OFR2 predicts that LaCrC$_{2}$ in Amm2, no. 38 (at 2 GPa) has a density of states within about 0.2 eV of the Fermi level of 0.358 states/eV per atom, a mean Fermi velocity of 3.270 10⁵ m/s, a spin polarisation near the Fermi level of 25.89 % and a largest spin moment on one atom of 1.833 μB. HSE06 hybrid DFT gives MgNiGe$_{2}$ in Cmcm, no. 63 (remark: without LO-TO splitting) a highest zone-center phonon frequency of 304 cm⁻¹. DFT (PBEsol) gives Zr$_{3}$IrCo$_{2}$ in P$\bar{3}$m1, no. 164 a formation energy of -0.48 eV per atom. DFT (PBEsol) gives Pt$_{2}$Al$_{3}$ in P$\bar{3}$m1, no. 164 (under uniaxial strain of +2.4% in the [0001] direction) a density of states within about 0.2 eV of the Fermi level of 0.170 states/eV per atom, an energy relative to the unstrained cell of 6.871 meV/atom and a uniaxial stress, positive in tension of 5.672 GPa. HSE06 hybrid DFT predicts that RaIrPdSe$_{6}$ in P$\bar{6}$m2, no. 187 has a theoretical band gap of 0.00 eV. rev-vdW-DF2 gives HfH$_{2}$S$_{2}$ in C2/m, no. 12 a shear modulus (Hill average) of 13.10 GPa, a Young's modulus (Hill average) of 31.84 GPa and a Poisson's ratio (Hill average) of 0.215. r2SCAN meta-GGA predicts that Na$_{2}$NbVS$_{4}$ in P$\bar{6}$m2, no. 187 has a volume of 17.2 Å³ per atom. r2SCAN meta-GGA predicts that Ir$_{7}$Ga in Fm$\bar{3}$m, no. 225 has a formation energy of -0.09 eV per atom. r2SCAN meta-GGA predicts that Ti$_{2}$NbNi$_{3}$Cu$_{3}$Al$_{3}$ in Imm2, no. 44 (at 5 GPa) has a longest distance from Ti to its first shell of neighbours of 2.544 Å and a change in volume of -2.716 %. PBEsol+D3 predicts that Lu$_{5}$N$_{3}$O$_{3}$ in Pmm2, no. 25 has a theoretical band gap of 2.22 eV. EV93 gives SnGe$_{9}$Si$_{2}$ in P$\bar{4}$m2, no. 115 a hole mass (harmonic mean over directions) of 0.089 m_e. r2SCAN meta-GGA gives TaNb$_{2}$WC$_{4}$ in R$\bar{3}$m, no. 166 (R$\bar{3}$m ordered phase, 40% dissimilar pairs) a density of 11.32 g/cm³ and a mean distance to the nearest neighbour of 2.213 Å. PET-MAD-S 1.6 (machine-learned potential) predicts that Ti$_{2}$Pd$_{3}$Au$_{4}$ in C2/m, no. 12 has a formation energy of -0.47 eV per atom. r2SCAN meta-GGA predicts that Ta$_{6}$VCrMn$_{8}$ in I4/mmm, no. 139 has an elastic constant C33 of 495.5 GPa, an elastic constant C44 of 94.65 GPa, a Poisson's ratio (Hill average) of 0.291, a longitudinal speed of sound in a polycrystal of 5.778 km/s, a transverse speed of sound in a polycrystal of 3.135 km/s and an elastic Debye temperature of 438.0 K. CAM-B3LYP predicts that Ag$_{2}$ZnCl$_{4}$ in Ama2, no. 40 (remark: doubtful: it includes the strain energy of another functional's geometry) has an energy relative to the I-4 order of 40.31 meV/atom. HSEsol gives BiSb5Te9 in P3m1 (on the lattice of InSb5Te9) a theoretical band gap of 0.38 eV.